Crystal, Space group, System, Method, Remark, Vacuum work function [eV]
TiMn2Pt3, Cmmm, "(0 1 0) surface, t_film = 11.8 Å", DFT-LDA, not the ground state, 4.51